Calculated properties

- orthorhombic HfZrP2S2 [Imm2], same cell size and shape as HfZrAs2S2: r2SCAN electronic DOS in a window of about ±0.2 eV centered on the Fermi energy 0.151 states/eV per atom
- Cu4AgAl5 [P4/mmm]: PBEsol min. optical phonon freq. at Γ (imag. as negative) 30.84 1/cm
- orthorhombic SnGeSi2O8 [Cmmm]: PBEsol min. optical phonon freq. at Γ (imag. as negative) 154.7 1/cm, mean electronic dielectric constant ε∞ 4.034, average κL at room temperature 26.34 W m⁻¹ K⁻¹, κl,avg (300 K, no isotope scattering) 27.33 W m⁻¹ K⁻¹, static refractive index n(0) averaged over directions 2.009
- tetragonal Sr2Na2NiO2Se2 [I4/mmm]: PBEsol min. optical phonon freq. at Γ (imag. as negative) 78.20 1/cm
- monoclinic Ge4Sn2S4TeSe [Cm], (001) in-plane biaxial strain of -1.5%, no out-of-plane cell relaxation: PET-MAD-S 1.6 (machine-learned potential) (remark: doubtful: it relaxed to a cell whose proportions differ from the given one's by over 8%) min. optical phonon freq. at Γ (imag. as negative) 44.59 1/cm
- orthorhombic Ba2MgCd3Ge4 [C222]: r2SCAN longest Mg–X distance (X = first-shell neighbor) 2.765 Å
- trigonal LiCaZnF6 [P312]: PET-MAD-S 1.6 (machine-learned potential) GH 33.91 GPa, polycrystalline Young's modulus (Hill) 86.81 GPa, second-order elastic constant C11 106.6 GPa, second-order elastic constant C12 44.58 GPa, second-order elastic constant C13 47.78 GPa, second-order elastic constant C33 98.44 GPa
- AgGa3As2Se2 [P-4m2]: r2SCAN CBM effective mass 0.06 m0